Calculated properties

compound  symmetry  theory  remark  formation energy [eV per atom]
Y4Sc2InBN8  Pm  r²SCAN  doubtful: it includes the strain energy of another functional's geometry  -1.55
Fe2GeSi  P-6m2  r²SCAN  doubtful: it includes the strain energy of another functional's geometry  -0.05
LaZrGa2Pb2  Amm2  PET-OMat-S (machine-learned potential)  -  -0.32
Pb3HfTi2O9  Cmmm  GGA-PBE  doubtful: it includes the strain energy of another functional's geometry  -2.39
ordered Ba0.5Ca0.5BiSb  Cm  AM05  doubtful: it includes the strain energy of another functional's geometry  -0.51
GaBNSb  P-6m2  GGA-PBEsol  doubtful: it includes the strain energy of another functional's geometry  0.56
Mg2ZnCl6  C2/m  r2SCAN+D3(BJ)  doubtful: it includes the strain energy of another functional's geometry  -1.92
TlGaTe2  I4/mcm  LDA  -  -0.32
SnSi3CGe3  R3m  GGA-PBEsol  doubtful: it includes the strain energy of another functional's geometry  0.28
CdMnTe2  Cm  GGA-PBEsol  -  -0.14
AlNi2Cu2  R-3m  GGA-PBEsol  -  -0.13
W3MoS2Se6  Pm  LDA  doubtful: it includes the strain energy of another functional's geometry  -0.74
SnPtS4  P3m1  LDA  -  -0.52
La5Fe4AuAl15  I4mm  GGA-PBE  -  -0.36
GaAlS3  C2/m  r²SCAN  -  -1.00
ScAlN2  P4/mmm  r²SCAN  -  -1.61